Calculated properties

clean Cu(111), reaction Ru(EtCp)2 → C14H17Ru* + H* (by C-H scission; Ru(EtCp)2 = bis(ethylcyclopentadienyl)ruthenium) at a full inhibitor layer of acetylacetone (enol) (bound by Hacac → C5H7O2* + ½ H2; 2.7 per nm²), less one molecule per cell,, 1.48 nm² cell, gas at 10 Pa by transition-state theory on optB88-vdW//r2SCAN+rVV10 (remark: not checked against measurements; the inhibitors move aside, over an unknown barrier; with estimated vibrations) → Arrhenius Ea of the reaction from the adsorbed state at 250 °C 1.82 eV, log10 of the surface reaction rate constant relative to the adsorbed state, k in s⁻¹, T = 250 °C -3.6, log10(k_rev/s⁻¹) at 250 °C 8.3, log10 of the reaction probability at 250 °C -12.2
Ge (germanium), Bi–vacancy pair, net spin 2 μB at charge -1 and 1 μB at charge -2 by HISS + one-dimensional multiphonon theory with HSE06 coupling (remark: the spin is unsure; from an extrapolated curve; such values missed their lab check badly, and real capture can be far faster) → direct nonradiative multiphonon electron capture cross section at room temperature, initial charge state -1 5.8e-20 cm²
the reaction CH4* → CH3* + H* on Al/Ni-terminated NiAl(110) precovered with 12.8 Al per nm², 0.94 nm² cell by rev-vdW-DF2 → breaking C-H bond distance at the TS 1.53 Å, absolute value of the transition-state imaginary frequency, frozen slab 1319 cm^-1, net Bader charge of the adsorbate at the transition state -0.91 e, ZPE difference between transition state and initial state -0.14 eV
clean Ru(0001), ordered monolayer of the phosphonic acid C12H11O3P (R-PO(OH)2 → RPO3H* + ½ H2, R = biphenyl-4-yl), 4.54 molecules per nm², 2 per cell by BEEF-vdW on rev-vdW-DF2 geometries (remark: this kind of calculation missed its lab check; such changes were mostly too negative) → coating-induced work function change -2.60 eV
dimerized Si(100)-(2×1) surface saturated with one H atom per dimer atom, GeH4 adsorbed, 1.18 nm² cell by transition-state theory on optB88-vdW//r2SCAN+rVV10 (remark: not checked against measurements) → log10 of the rate constant for non-dissociative desorption in s⁻¹ at 150 °C 12.2, log10 of the rate constant for non-dissociative desorption in s⁻¹ at 250 °C 12.6, log10 of the rate constant for non-dissociative desorption in s⁻¹ at 350 °C 12.8, log10 of the rate constant for non-dissociative desorption in s⁻¹ at 450 °C 13.0
amorphous phase of In-Ga-Zn-O with 4:2:3 cation stoichiometry, Ga atom (bonded to 4 O; 3.66 Å from the defect) at an O vacancy holding two H (charge 0; as two H on metals; the missing O was bonded to 3 In; nearest metals In at 1.9 Å, In at 2.2 Å, In at 2.3 Å, Zn at 2.9 Å and Zn at 3.2 Å) by LAK on r2SCAN geometries (remark: such values missed their lab check; a learned potential made the glass) → ⁷¹Ga C_Q 16.8 MHz
(10-14) MgCl2, reaction Mg(NH3)* + 2 Cl* → Mg vacancy + MgCl2(NH3)(g) at a top Mg atom (originally bonded to 5 Cl), 1.56 nm² cell by RPBE//r2SCAN+rVV10 (remark: not checked against measurements) → E_des(etch product) 1.66 eV
amorphous gallium-zinc oxide (5:1 Ga:Zn), O atom (bonded to 4 Ga; 3.96 Å from the defect) at an O vacancy holding one H (charge +1; as H on metal; the missing O was bonded to 2 Ga and 1 Zn; nearest metals Ga at 1.9 Å, Ga at 2.0 Å, Ga at 3.2 Å, Ga at 3.3 Å and Zn at 3.5 Å) by r2SCAN (remark: not checked against measurements; a learned potential made the glass; without the cell's charged background, about 0.2 eV higher per unit of positive charge; with the core hole its sign may differ) → initial-state O 1s core-level shift (CLS) from the mean O binding energy in the defect-free film 0.46 eV, initial-state contribution to the O 1s binding energy shift, referenced to the same atom with no defect present 0.14 eV
HfSi (hafnium monosilicide) (No. 62), 0.2 at.% excess Hf by RPBE + dilute-defect thermodynamics (remark: the same calculation in r2SCAN missed its lab check on diffusion in compounds) → apparent activation energy of b-axis diffusion at 300 °C, Hf vacancy mechanism, formation plus migration 7.13 eV, apparent activation energy of b-axis diffusion at 300 °C, Si vacancy mechanism, formation plus migration 0.88 eV, apparent b-axis diffusion activation energy at 300 °C, Hf antisite–vacancy complex mechanism, formation plus migration 1.54 eV, effective Ea of diffusion by the divacancy mechanism at 300 °C, b direction, sum of formation and migration energies 5.14 eV, Ea^eff (Si_i, b axis, 300 °C), formation + migration 7.93 eV
unsupported 6-cation-layer HfO2 (010) slab cleaved from the monoclinic P21/c phase, with 2 × (O replaced by NH) on each face per 26 Å² cell by PBEsol on r2SCAN+rVV10 geometries (remark: not checked against measurements) → surface energy σ (mean of both faces, relative to the crystal and free NH3 and H2O at 0 K) 2.6 J m⁻², relative energy ΔE with the bulk m-phase (P21/c) and isolated NH3 and H2O at 0 K as reference states 717.8 meV per cation, total-energy change per substitution of NH for O on the bare film, with uptake of NH3 and release of H2O (negative when energetically favoured) 0.938 eV
isolated neutral Mg–Al atom pair, lowest electronic state found, spin-unrestricted by scalar-relativistic r2SCAN → net number of unpaired electrons at 0.35 Å 1, net number of unpaired electrons at 0.4 Å 1, net number of unpaired electrons at 0.45 Å 1, net number of unpaired electrons at 0.5 Å 1, net number of unpaired electrons at 0.6 Å 1, net number of unpaired electrons at 0.7 Å 3
Mo (molybdenum), vacancy-mediated Cu diffusion on the Mo sublattice, path: the lowest for long-range travel by r2SCAN (remark: the same calculation in PBEsol missed its lab check) → lowest principal component of the activation elastic dipole tensor, transition state minus the orientation average of the ground state (positive if the crystal expands) -4.5 eV, second-largest eigenvalue of the migration dipole tensor P_sad − ⟨Pgs⟩, ground state averaged over its orientations, positive sign for dilation 0.5 eV, largest principal value of the saddle-point elastic dipole tensor relative to the orientationally averaged ground-state dipole tensor (positive for lattice expansion) 2.2 eV
non-crystalline GeO2, reaction Ge-O + H2O → Ge-OH + H-O of one molecule with one Ge-O bond, at one 1.77 Å bond picked for a low transition state and for a low product, with the attacked Ge bonded to 4 O, and the leaving O to 2 Ge at an angle of 114° to the bond by PBE0-D3(BJ) on r2SCAN+rVV10 geometries (remark: barely checked against measurements; a learned potential made the glass; probably about 0.2 eV too low, to judge by coupled cluster on molecules) → energy of the transition state with respect to the separated reactants (free molecule and glass) 0.16 eV, activation energy Ea from the lowest-energy pre-reaction state at the bond 0.59 eV
clean Si0.25Ge0.75(001)-2×1, band of the wag of SiH2 bonded to two Si (mixed with the twist of SiH2 bonded to two Si; one mode per cell) at the reacting site after the step Si2H6(g) → Si2H5* + H* (at the two atoms of one dimer (bare Si and bare Si)), 2.5 nm² cell by rev-vdW-DF2 (remark: the product may have lower forms) → harmonic vibrational wavenumber ν̃ 644 cm^-1
Hf on Mo's site beside a vacancy of Se in free-standing monolayer 2H-MoSe2 by rev-vdW-DF2 (remark: such values missed their lab check) → (2−/−) double acceptor level above the valence band 1.29 eV, (2−/−) double acceptor level below the conduction band 0.20 eV, defect level ε(-1/-2) with respect to the vacuum level -4.24 eV
Be-substituted wurtzite GaN, 18.8% on cation sites, with 6.25% of N sites vacant to compensate, stress-free, one quasi-random Ga39Be9N45 cell by LDA (remark: not checked against measurements) → a 3.115 Å, unit-cell dimension along the c axis 5.064 Å
OH-terminated amorphous SiO2 (4.1 OH/nm²), reaction O-H* + O-MoCl4* → (O)2MoCl3* + HCl (later ligand exchange; following O-H* + MoCl5 → O-MoCl4* + HCl; the grafted Mo is bonded to one O and one OH of the surface), 1.45 nm² cell by transition-state theory on rev-vdW-DF2//r2SCAN+rVV10 (remark: r2SCAN+rVV10 missed its lab check on barriers; a higher saddle may lie on the way; one patch of a glass that a learned potential made; the products lie above the transition state) → log10(k/s⁻¹) at 100 °C 6.6, log10(k/s⁻¹) at 200 °C 7.7, log10(k/s⁻¹) at 300 °C 8.5, log10(k/s⁻¹) at 400 °C 9.0
a single Pt adatom on bare WC(0001), ending in W, unreacted with the surface by r2SCAN+rVV10 (remark: this method missed its lab check) → Eb = E_slab + E_atom − E_slab+atom 6.70 eV
MeSH adsorbed on bare Co(0001), coverage 1.19 per nm², intact by vdW-DF2 (remark: at best metastable, as a reacted form is lower in r2SCAN+rVV10) → shortest bond from adsorbate S to surface Co 2.35 Å
gas-phase reaction Bi(iBu)3 → Bi(iBu)2 + iBu by ωB97M-V//PBE0-D3(BJ) (remark: not checked against measurements) → enthalpy of bond dissociation at 298 K 203.8 kJ mol⁻¹, Gibbs energy change on reaction at 298 K and 1 bar 143 kJ mol⁻¹, Gibbs energy change on reaction at 500 K and 1 bar 99 kJ mol⁻¹, Gibbs energy change on reaction at 700 K and 1 bar 55 kJ mol⁻¹
amorphous indium-zinc oxide (5:1 In:Zn), O atom (bonded to 4 In at 2.09 to 2.21 Å), defect-free, quenched sample 2 by r2SCAN (remark: such values missed their lab check; a learned potential made the glass) → ¹⁷O quadrupole coupling constant (C_Q) 2.31 MHz, quadrupolar asymmetry 0.29
gaseous GaCl3(NCMe)⁺, doublet, cation of: (acetonitrile)trichlorogallium by ωB97X-D3(BJ) → maximum Hirshfeld Nα − Nβ on one Cl atom 0.50, Hirshfeld spin population on the acetonitrile ligand 0.00
amorphous indium-zinc oxide (2:1 In:Zn), O atom (bonded to 3 In; to 4 In without the defect; 3.97 Å from the defect) at interstitial H (charge -1; as H on metal; nearest metals In at 1.9 Å, In at 1.9 Å, In at 3.0 Å, In at 3.1 Å and In at 3.4 Å) by HSE06 on r2SCAN geometries (remark: such values missed their lab check; a learned potential made the glass; the structure isn't a minimum in HSE06; usually not the lowest form at this charge) → ¹⁷O quadrupole coupling constant (C_Q) -2.59 MHz
sinoite (disilicon dinitride oxide), substitutional K on the Si site by r2SCAN (remark: the spin is unsure) → local magnetic moment on the K atom in charge state -1, within its PAW sphere 0.00 μ_B, local magnetic moment on the K atom in charge state -2, within its PAW sphere 0.00 μ_B